Calculated properties

With r2SCAN, we obtain for BiTiNbO6 (P1) an energy spacing of the two uppermost valence bands of 0.17 eV.
With r2SCAN, we obtain for YPd2Sn (No. 11) a number of 5p electrons per tin atom in filled states of 2.9 and a Sn 5p-band center vs. EF (occupied states) of -3.06 eV.
With r²SCAN+U, we obtain for Pb2BiFeO6 (No. 12) an average Bader charge of Pb of 1.42 e, an average Bader charge of Bi of 2.55 e, an average Bader charge of Fe of 1.96 e and an average Bader charge of O of -1.22 e.
With r2SCAN, we obtain for BaZnGe3 (No. 107) a heat of formation of -0.35 eV/atom.
Calculations on CsPO2F2 (No. 62) with r2SCAN yield an incompressibility of 16 GPa.
With HSE06, we obtain for ilmenite-type MgSiO3 a calculated lowest direct bandgap of 8.25 eV and a calculated band gap in the presence of spin-orbit coupling of 8.14 eV. When MgSiO3 (enstatite, Pbca) is measured, the band gap is 8.8 eV (300 K, normal-incidence specular reflectance).
With r²SCAN+U, we obtain for CsFe(HPO4)F2 (No. 20) a distance between the nearest hydrogen and oxygen atoms of 1.00 Å, a distance between the nearest phosphorus and oxygen atoms of 1.53 Å, a distance between the nearest hydrogen and fluorine atoms of 1.54 Å, a distance between the nearest iron and fluorine atoms of 1.93 Å, a distance between the nearest cesium and oxygen atoms of 2.99 Å and a distance between the nearest cesium and fluorine atoms of 3.11 Å.
With r²SCAN shifted to the HSE06 gap, we obtain for RaAl2Si2O8 (No. 147) an ordinary index no at 589 nm (E ⊥ c) of 1.57 and a refractive index n in the crystallographic c direction at λ = 589 nm of 1.58.
Calculations on AcCoC2 (Amm2) with r2SCAN yield a DOS at EF of 0.30 per eV per atom.
Calculations on YbGaGe (No. 194) with r2SCAN yield an average interband ε₂ between 800 and 2500 nm of 24.
Calculations on CaPt5P (No. 123) with r2SCAN yield an incompressibility of 188 GPa.
With r²SCAN+rVV10, we obtain for Fr3Sb2Br9 (P-3m1) a distance to the convex hull of 0.0 meV atom⁻¹, a ρ_calc of 5.18 g cm⁻³ and a spin-orbit-corrected formation energy per atom of -1.324 eV/atom.
With r²SCAN+rVV10, we obtain for Ac2IrBr (No. 166) a reflection dip wavelength λ_dip of 500 nm and a minimum reflectance of the dip of 26 %.
With r²SCAN+rVV10, we obtain for TlOsHCl6 (No. 8) an electron band mass of 9.50 m_e.
Calculations on Mg6In5Bi (No. 65) with r2SCAN yield an atomic volume of 23.5 Å^3/atom.
Calculations on FrKAu2 (No. 38) with r2SCAN yield a distance between nearest gold atoms of 2.88 Å, a distance between the nearest potassium and gold atoms of 3.36 Å and a distance between the nearest francium and gold atoms of 3.64 Å.
With r2SCAN, we obtain for LaIrIn (No. 62) a D(EF) with spin-orbit interaction of 0.59 per eV per atom.
With r2SCAN, we obtain for KZn2AsH2 (No. 11) an energy spacing of the two uppermost valence bands of 0.26 eV.
With r²SCAN+rVV10, we obtain for wurtzite CuI (No. 186) a mh* (ab plane) of 1.0 m_e and a mh* (∥ c) of 1.4 m_e. Measurements on CuI (F-43m) find a hole mass of 1.4 m_e (from emission band temperature shift, exciton-electron collision emission). Measurements on CuI (γ, F-43m) find a hole mass of 1.4 m_e.
With HSE06, we obtain for K2InVF6 (P-1) a calculated lowest direct bandgap of 3.54 eV.
Calculations on Ba6InGe2 (No. 71) with r2SCAN yield a DOS at EF of 0.74 per eV per atom.
Calculations on CrCoAl5 (No. 123) with r2SCAN yield a plasma frequency of 4.71 eV, a √⟨v_F²⟩ of 6.10 ×10⁵ m/s, a figure of merit ρ0λ of 13.9 ×10⁻¹⁶ Ω m², a plasma frequency along the direction where it is lowest of 4.01 eV, a largest intraband plasma frequency of 5.02 eV and a product of bulk resistivity and mean free path (ρ0λ) along the optimal axis of 12.4 ×10⁻¹⁶ Ω m².
With r²SCAN+rVV10, we obtain for C3H5N5O6 (No. 2) a number of 2p electrons per carbon atom in filled states of 2.3, an occupied C 2p band center relative to the valence band maximum of -5.48 eV, a number of 1s electrons per hydrogen atom in filled states of 0.5, an occupied H 1s band center relative to the valence band maximum of -7.40 eV, a number of 2p electrons per oxygen atom in filled states of 4.4 and an occupied O 2p band center relative to the valence band maximum of -3.56 eV.
With r2SCAN, we obtain for Zr2Ir3Si4 (No. 64) a DOS at EF of 0.28 per eV per atom.
With r2SCAN, we obtain for La2Mo2C3 (No. 12) an abs. cross section per particle volume (small sphere in water, 400–700 nm) of 17 μm²/μm³ and an abs. cross section per particle volume (small sphere in water, 700–1350 nm) of 5.5 μm²/μm³.
Calculations on Zr3IrPd2 (No. 65) with r2SCAN yield a D(EF) with spin-orbit interaction of 0.91 per eV per atom.
Calculations on C4H2O4N2 (No. 14) with r²SCAN+rVV10 yield an elastic stiffness C44 of 17.2 GPa, an elastic stiffness C55 of 10.5 GPa, an elastic stiffness C66 of 37.8 GPa, an elastic stiffness C15 of 4.4 GPa, an elastic stiffness C25 of -4.9 GPa and an elastic stiffness C35 of -0.2 GPa.
With r2SCAN, we obtain for KNaGdTaO5 (No. 129) a width of the fully spin-polarized energy window below the VBM of 0.57 eV and an opposite-spin conduction band edge above the CBM of 0.18 eV.
Calculations on SrPb2Br6 (C2/m) with HSE06 yield a calculated VBM–CBM gap of 3.93 eV.
With r2SCAN, we obtain for the 193Ir Mössbauer parameters of MgTiIr4Zn2 (No. 123) a δIS (Ir, rel. to Ir metal) of -0.33 mm/s.
With r²SCAN shifted to the HSE06 gap, we obtain for CsBaRhO3 (No. 12) a 589 nm refractive index for polarization 3° off the c-axis of 2.02, a refractive index n for 589 nm light polarised nearly perpendicular to (010) of 2.46 and a refractive index n for 589 nm light polarised nearly normal to the b–c plane of 2.49.
Calculations on Ta4Nb3Pt (No. 123) with r2SCAN yield an interband ε2 at 3 eV of 15 and an interband ε2 at 5 eV of 17.